Simulation summary

| Formula | Symmetry | Method | Result |
|---|---|---|---|
| BaSn3Ge | Cm | DFT-r2SCAN | R(450 nm) 59 %; R(550 nm) 60 %; R(633 nm) 63 %; R(650 nm) 64 % |
| calcium metasilicate | C2/m | r2SCAN + SOC | energy separation of the spin-split valence bands 0.00 meV; spin-splitting coefficient α_VB 0.00 eV Å; conduction-band spin splitting 0.00 meV; conduction-band spin-splitting constant α 0.00 eV Å |